Computed values

Pb4CdTe2Se3 [Cm] was studied in r²SCAN (remark: doubtful: the cell and its end members may not have kept one structure), where its E_mix (ref. Pb4CdTe5 and Pb4CdSe5, both I4/m) equals 15.58 meV atom⁻¹.